DFT results

crystal  space group  system  lab value  theory  remark  result
Cd5Hg2Se7  P1  neutral Cd vacancy (site 2 of 5), 28-atom cell  -  DFT-HSE06  -  calculated widest band gap in the vicinity of the Fermi level 1.062 eV; calculated E_LUMO − E_HOMO 0.000 eV
Ca2CdSb2  Pnma  (010) surface, 9.2 Å film  -  HSE03  -  calculated bandgap 0.99 eV
ZrNbNO3  P21  neutral N vacancy, 24-atom cell  -  DFT-PBEsol  -  calculated widest band gap in the vicinity of the Fermi level 1.186 eV; calculated E_LUMO − E_HOMO 0.000 eV
SrMnTeO6  P312  (11-20) surface, 7.6 Å film  -  r2SCAN+rVV10  doubtful: it includes the strain energy of another functional's geometry  γ_surf 1.51 J/m^2
GaAl3P3As  Amm2  neutral Ga-on-As antisite, 32-atom cell, from the pure elements  -  DFT-HSE06  doubtful: it includes the strain energy of another functional's geometry  ΔE_f 3.29 eV
Co4PdSe8  I-4m2  Fe_{Co}, 1/8 substitution  -  r2SCAN+rVV10  -  D(E) averaged from about 0.4 eV below to about 0.4 eV above E_F 0.509 states/eV per atom; DOS spin polarization near E_F -0.29 %; net spin magnetization integrated over the cell 2.086 μ_B; maximum site-projected spin moment 2.665 μ_B
Y6CuSe3S2  C2/m  -  -  HISS  -  calculated bandgap 0.00 eV
AgInBi(100) slab  Immm  thickness t = 6.2 Å  -  SOGGA  doubtful  D(E) averaged from about 0.2 eV below to about 0.2 eV above E_F 0.364 states/eV per atom
CdZn2O3(100) slab  I-4m2  thickness t = 9.9 Å  -  DFT-PBEsol  -  γ_surf 0.93 J/m^2
HgSe(100) slab  Pmn2_1  thickness t = 3.9 Å  bulk HgSe (F-43m): band gap 0.0 eV (zero-gap material)  DFT-PBEsol  -  calculated minimum direct band gap 0.935 eV
B5P2AsSb2  C2  (100) surface, 15.3 Å film  -  DFT-HSE06  -  calculated bandgap 0.84 eV
VAlO3(100) slab  P2_1/m  thickness t = 19.6 Å  -  HISS  not the ground state; doubtful: it includes the strain energy of another functional's geometry  γ_surf 1.74 J/m^2